Calculated properties

r2SCAN meta-GGA run on LiSm2YTe5 (#13) finished: E_form = -1.6 eV atom⁻¹
PBEsol+DMFT at 600 K with a fixed double counting run on manganese monosilicide (#14), double counting: fixed, bands: pbesol, kelvin: 600 finished: magnetic-ion PDOS normalized to the total DOS at the poorer DMFT gap edge (0 when the gap is absent or determined by a wide band) = 0.00 %
r2SCAN meta-GGA run on Al9P (Cmcm) finished: volumetric mass density = 2.80 g/cc, energy relative to competing phases = 157 meV/atom, E_coh per atom = 3.56 eV atom⁻¹, Fermi-level density of states = 0.35 per eV per atom
r2SCAN meta-GGA run on molybdenum mononitride (#36) finished: E_form = -0.5 eV atom⁻¹ [experiment: MoN (phase not stated): formation enthalpy -17 kcal/mol]